## Sc2CrC2 [C2/m], Nb substituting for Sc (4-fold site), 1 in 12
r2SCAN results
length of lattice vector a: 10.18 angstrom
cell length b: 4.680 angstrom
lattice parameter c: 6.198 angstrom
average distance from the impurity site to the 4 nearest atoms: 2.205 angstrom
relative variation of the volume per atom: -1.408 %

## Ti$_3$InN$_2$ [#194], neutral Ti vacancy defect (3-fold site), 48-atom host supercell
v2-sregTM results
electronic density of states near the Fermi level (within about 0.4 eV): 0.487 states/eV per atom

## In$_3$Ga$_3$Se$_4$Te$_2$ [#8], atomically thin sheet, 2L
rev-vdW-DF2 results
m$_h$* (harmonic average over directions): 1.881 m_e

## Zr$_3$Fe (110) [#123], 9.0 Å thick
r2SCAN results
remark: doubtful: it includes the strain energy of another functional's geometry
γ$_{surf}$: 1.61 J m-2

## Cd$_4$ZnS$_4$Te (100) [#119], 4.1 Å thick
HSE06 results
calculated E$_g$ (direct): 2.226 eV

## Hf$_3$Zr$_2$V$_3$N$_8$ [#160], C substitutional on N (site 3 of 8), 12.5% C doping
LDA results
remark: doubtful: the cell's symmetry or starting geometry may have kept it from a lower structure
electronic density of states near the Fermi level (within about 0.4 eV): 0.546 states/eV per atom

## Sc4Ga2CN [P-3m1], neutral H interstitial, 32-atom cell
PBEsol results
electronic density of states near the Fermi level (within about 0.4 eV): 0.497 states/eV per atom

## V$_7$Co$_6$, slab model of the (10$\bar{1}$1) surface, about 8 Å thick, with iron in place of the outermost cobalt
PBEsol results
remark: doubtful: the cells may differ in a second way, such as a distortion that only some of them made, so their differences needn't come from the stated change
average nearest-neighbor distance: 2.332 angstrom
thickness between the outermost atoms: 7.321 angstrom
shortest interatomic distance between a substituted site and the remainder of the film: 2.239 angstrom

## Sc$_2$HfZr$_2$Co$_2$ [#1]
PBEsol results
calculated band gap E$_g$: 0.00 eV

## Sc2MoGa5 [I4mm]
LDA results
electronic density of states near the Fermi level (within about 0.4 eV): 0.441 states/eV per atom

## AuAlS2 [P2/c], (110) surface, 6.3 Å film
r2SCAN results
calculated band gap E$_g$: 2.65 eV

## InAsO4 [I41/amd]
MACE-MPA-0+D3(BJ) (machine-learned potential) results
volume: 12.5 Å3/atom